{"formula": "InGa₃Te₄", "sg": "#160", "xc": "r2SCAN+rVV10", "magnetic moment per atom [μ_B/atom]": 0.0}
{"formula": "B18C5N17", "sg": "I-4", "xc": "r2SCAN meta-GGA", "magnetic moment per atom [μ_B/atom]": 0.0}
{"formula": "body-centered tetragonal zinc(II) oxide", "xc": "HSE06 hybrid DFT", "magnetic moment per atom [μ_B/atom]": 0.0, "experiment": "ZnO (P63mc): saturation moment per atom 0.0045 μB (298 K, defect-induced, 480 nm sputtered oxygen-tuned film; thicker films diamagnetic, SQUID magnetometry)"}
{"formula": "CdGeAs2N4", "sg": "P21", "xc": "r2SCAN+rVV10", "magnetic moment per atom [μ_B/atom]": 0.0}
{"formula": "Cr₂ZrTe₄", "sg": "#8", "xc": "r2SCAN+rVV10", "magnetic moment per atom [μ_B/atom]": 1.1}
{"formula": "Sc₃Hf₂Ga₃", "sg": "#193", "xc": "r2SCAN meta-GGA", "magnetic moment per atom [μ_B/atom]": 0.0}
{"formula": "Cs2ThO3", "sg": "C2/m", "xc": "r2SCAN+rVV10", "magnetic moment per atom [μ_B/atom]": 0.0}
{"formula": "aluminum arsenite (AlAsO₃)", "sg": "#15", "xc": "r2SCAN+rVV10", "magnetic moment per atom [μ_B/atom]": 0.0}
{"formula": "NaY₂CuSe₄", "sg": "#63", "xc": "r2SCAN meta-GGA", "magnetic moment per atom [μ_B/atom]": 0.0}
{"formula": "Ta₆Au₃N₂", "sg": "#162", "xc": "r2SCAN meta-GGA", "magnetic moment per atom [μ_B/atom]": 0.0}
{"formula": "AgCu₂SbS₄", "sg": "#82", "xc": "HSE06+D3", "magnetic moment per atom [μ_B/atom]": 0.0}
{"formula": "NaNd₂FeO₆", "sg": "#8", "xc": "r2SCAN+U", "remark": "4f moments left out", "magnetic moment per atom [μ_B/atom]": 0.0}
{"formula": "perovskite calcium ferrate(IV)", "sg": "#62", "xc": "r2SCAN+U", "magnetic moment per atom [μ_B/atom]": 0.8}
{"formula": "PbTa₂O₇", "sg": "#15", "xc": "r2SCAN meta-GGA", "magnetic moment per atom [μ_B/atom]": 0.0}
{"formula": "BaCaLuSi2O2N2F5", "sg": "I-4", "xc": "r2SCAN meta-GGA", "magnetic moment per atom [μ_B/atom]": 0.0}
{"formula": "CsSc9Se12", "sg": "P31m", "xc": "r2SCAN meta-GGA", "magnetic moment per atom [μ_B/atom]": 0.0}
{"formula": "CsTiTe2", "sg": "R-3m", "xc": "r2SCAN+rVV10", "remark": "the magnetic order is undecided", "magnetic moment per atom [μ_B/atom]": 0.0}
{"formula": "KCa₂LaFe₂O₆(TeO₃)", "sg": "#4", "xc": "r2SCAN meta-GGA", "magnetic moment per atom [μ_B/atom]": 0.0}
{"formula": "La4Bi3Te", "sg": "Cmmm", "xc": "r2SCAN+rVV10", "magnetic moment per atom [μ_B/atom]": 0.0}
{"formula": "SrCaCuO₂I₂", "sg": "#107", "xc": "r2SCAN+U+rVV10", "magnetic moment per atom [μ_B/atom]": 0.0}
{"formula": "Sr₂CuRuO₆", "sg": "#8", "xc": "r2SCAN meta-GGA", "remark": "the magnetic order is undecided", "magnetic moment per atom [μ_B/atom]": 0.0}
{"formula": "LaSi", "sg": "Cmcm", "xc": "r2SCAN meta-GGA", "remark": "the magnetic order is undecided", "magnetic moment per atom [μ_B/atom]": 0.1}
{"formula": "LiSiAsSe", "sg": "Pca21", "xc": "r2SCAN+rVV10", "magnetic moment per atom [μ_B/atom]": 0.0}
{"formula": "SmUN₂", "sg": "#166", "xc": "r2SCAN meta-GGA", "remark": "4f moments left out", "magnetic moment per atom [μ_B/atom]": 0.0}
{"formula": "Tl₃BaV₅O₁₅", "sg": "#2", "xc": "r2SCAN+rVV10", "magnetic moment per atom [μ_B/atom]": 0.0}
{"formula": "GaCr(BO₃)₂", "sg": "#148", "xc": "HSE06 hybrid DFT", "remark": "the magnetic order is undecided", "magnetic moment per atom [μ_B/atom]": 0.3}
{"formula": "spinel MnIn₂O₄", "xc": "r2SCAN+U", "magnetic moment per atom [μ_B/atom]": 0.0}
{"formula": "BaSiC3", "sg": "P63/mmc", "xc": "r2SCAN meta-GGA", "magnetic moment per atom [μ_B/atom]": 0.0}
{"formula": "KNaLaTaO₅", "sg": "#129", "xc": "r2SCAN meta-GGA", "magnetic moment per atom [μ_B/atom]": 0.0}
{"formula": "In₃Ga₂₇Sn₂O₄₈", "sg": "#1", "xc": "r2SCANh", "magnetic moment per atom [μ_B/atom]": 0.0}
{"formula": "MgNiIr", "sg": "Imma", "xc": "DFT (PBEsol)", "magnetic moment per atom [μ_B/atom]": 0.0}
{"formula": "BaTiNb₂Ge₂Sb₂", "sg": "#69", "xc": "r2SCAN+rVV10", "magnetic moment per atom [μ_B/atom]": 0.0}